SG4 run on In2CdSc3La3Mg3 (#44) finished: V/N = 25.8 Å³ per atom